- AgCu8 (space group I4/mmm), +1.6% biaxial strain in the (001) plane: r²SCAN lowest ω_opt(Γ) (< 0 if imaginary) 64.38 cm^-1
- ordered RbNa0.5Li0.5ZnO2 (space group Cm): PBEsol transverse elastic wave velocity in the polycrystal 2.364 km s⁻¹, θD from elastic constants 317.0 K
- Bi2Se2Te (space group R3m): PET-OMat-S+D3(BJ) (machine-learned potential) κl,avg (300 K) 1.875 W/mK, κ_lat ⊥ c at 300 K 2.303 W/mK, lattice thermal conductivity in the c direction at 300 K 1.021 W/mK, mean phonon thermal conductivity κph at 300 K, excluding phonon-isotope scattering 1.884 W/mK; vs experiment: Bi2Se2Te (R-3m): thermal conductivity = 1.45 W/(m K) (n-type, conductivity 8.3e4 S/m), thermal conductivity = 1.45 W/(m K) (n-type)
- Li3YAs2 (space group P-3m1): HSE06 lowest ω_opt(Γ) (< 0 if imaginary) 129.8 cm^-1